1. the reaction Al(Me-amd)(CH3)* → Al(CH3)* + Me-amd* on Ru(10-15), Me-amd: N,N'-dimethylacetamidinate: harmonic transition-state theory on optB88-vdW//rev-vdW-DF2 (remark: the same calculation in rev-vdW-DF2 missed its lab check on barriers; no saddle, as the path falls straight to the products) log10 k$_{fwd}$ (s⁻¹) at 200 °C 12.3, log10 k$_{fwd}$ (s⁻¹) at 300 °C 12.4, log10 k$_{fwd}$ (s⁻¹) at 400 °C 12.5, log₁₀(k_−1/s⁻¹), reverse step, per site with θ = 1 for each reacting adsorbate, T = 300 °C 7.8